Calculated properties

| Formula | Space group | Functional | Shear modulus G [GPa] | Young's modulus E [GPa] | lab value |
|---|---|---|---|---|---|
| RhCu9Al8 | P-3m1 | r2SCAN | 51 | 137 | - |
| Hf2Ni12P7 | P-6 | r2SCAN | 79 | 210 | - |
| Ag1 Ba6 S5 | #164 | PBEsol | 19 | 49 | - |
| Ga1 Nd1 O4 Sr1 | #14 | r2SCAN | 52 | 137 | - |
| CeV2O7 | Pa-3 | r²SCAN+U | 19 | 52 | - |
| Cd1 O14 Pb3 Ru4 | #166 | r²SCAN+U | 91 | 231 | - |
| Zr8Nb8SnSb7 | P4mm | r2SCAN | 45 | 120 | - |
| Be2 Ni3 | #139 | r2SCAN | 102 | 263 | - |
| HfTi2O6 | P-31m | r2SCAN | 121 | 309 | - |
| Ag | #166 | r²SCAN+rVV10 | 33 | 90 | Ag (Fm-3m): shear modulus 30.3 GPa (293 K, isotropic aggregate); Ag (fcc, Fm-3m): Young's modulus 76 GPa (annealed) |
| In2 P2 Sr1 | #194 | r²SCAN+rVV10 | 38 | 94 | - |
| K5H(CN2)2 | #130 | r²SCAN+rVV10 | 14 | 37 | - |
| CmC6 | #63 | r2SCAN | 63 | 164 | - |
| Al1 Be1 N4 P1 Zn1 | #7 | r2SCAN | 140 | 344 | - |
| O32 Rh16 Sr5 | #8 | r2SCAN | 38 | 97 | - |
| ScNi3Cu2 | R3m | r2SCAN | 76 | 197 | - |
| V3Co4Be7Si | Fm-3m | r2SCAN | 139 | 336 | - |
| rock salt KF | - | PBEsol | 18 | 46 | shear modulus 16 GPa, Young's modulus 42.58 GPa (NaCl structure, polycrystal, 298 K, Voigt-Reuss-Hill average of single-crystal constants, from single-crystal elastic constants) |
| Al1 Nb1 O6 Ti1 | #65 | r2SCAN | 124 | 317 | - |
| Sr3AsI3 | I4132 | r2SCAN | 13 | 32 | - |
| O1 Y1 | #166 | r²SCAN+rVV10 | 53 | 137 | - |
| Al1 Br4 Cu1 | #62 | r²SCAN+rVV10 | 8 | 20 | - |
| Pr2PdSnO7 | Imma | PBEsol | 85 | 219 | - |
| Ca1 S2 Sb2 Sc2 Sr1 | #139 | r2SCAN | 38 | 95 | - |